Calculated properties

Task: estimate the PBEsol on HSE06 geometries result for a substitutional gold atom paired with a substitutional nitrogen atom in diamond cubic Si (Fd-3m) (Q = -1, S = 1/2, point group ~Cs).
Answer: N↑ − N↓ summed over all Au atoms 0.17 electrons, N↑ − N↓ summed over all N atoms 0.01 electrons and N↑ − N↓ summed over all Si atoms 0.82 electrons

Q: What does DD-PBE0 on HSE06 geometries give for interstitial Au in monoclinic HfO2 (P21/c) (charge +2, spin 1/2, about Ci symmetry) (remark: this charge is never the stable one)?
A: The N↑ − N↓ summed over all Au atoms is 0.45 electrons, the N↑ − N↓ summed over all Hf atoms is -0.02 electrons and the N↑ − N↓ summed over all O atoms is 0.57 electrons.